Pd$_{3}$Ag$_{2}$CuSn$_{2}$ (No. 25) was studied in r²SCAN, where its density of states within about 0.4 eV of the Fermi level equals 0.365 states/eV per atom.
Within GGA-PBE, the point defect $\mathrm{Sb_{V}}$ in VNbCN (No. 160) (25% Sb) is found to have a density of states within about 0.4 eV of the Fermi level of 0.434 states/eV per atom.
Within DFT-LDA, the point defect $\mathrm{Cl_{F}}$ (6-fold site) in CsAgF$_{3}$ perovskite (16.7% Cl) is found to have a density of states within about 0.4 eV of the Fermi level of 0.158 states/eV per atom.
Within DFT-LDA, Fe$_{2}$CoNi (No. 123) is found to have a density of states within about 0.4 eV of the Fermi level of 1.257 states/eV per atom, a spin polarisation near the Fermi level of -4.91 % and a largest spin moment on one atom of 2.274 μB.
lautite (CuAsS) (No. 62) was studied in revPBE+D3(BJ), where its density of states within about 0.4 eV of the Fermi level equals 0.103 states/eV per atom.
A neutral C interstitial in rock-salt TaC (Fm-3m) (32-atom cell) was studied in GGA-PBEsol, where its density of states within about 0.4 eV of the Fermi level equals 0.293 states/eV per atom.
Co$_{2}$PdNi$_{3}$ (No. 156) (under -3% of biaxial strain in the (0001) plane) was studied in r²SCAN, where its density of states within about 0.4 eV of the Fermi level equals 0.969 states/eV per atom, its spin polarisation near the Fermi level equals -70.36 % and its largest spin moment on one atom equals 1.953 μB.
Ti$_{6}$IrAu (No. 200) was studied in GGA-PBEsol, where its density of states within about 0.4 eV of the Fermi level equals 1.173 states/eV per atom.
Within GGA-PBEsol, the neutral point defect $\mathrm{V_{Si}}$ (next to 3 C) in CSi$_{3}$ (No. 160) (28-atom cell) is found to have a density of states within about 0.4 eV of the Fermi level of 0.175 states/eV per atom.
Within LAK, the point defect $\mathrm{C_{As}}$ (site 1 of 2) in Nb$_{3}$AsP$_{2}$ (No. 8) (25% C) is found to have a density of states within about 0.4 eV of the Fermi level of 0.281 states/eV per atom.
Zr$_{3}$WO$_{8}$ (No. 115) was studied in GGA-PBE, where its density of states within about 0.4 eV of the Fermi level equals 0.307 states/eV per atom.
Within GGA-PBEsol, HfTa$_{3}$Se$_{5}$O$_{3}$ (No. 25) is found to have a density of states within about 0.4 eV of the Fermi level of 0.291 states/eV per atom.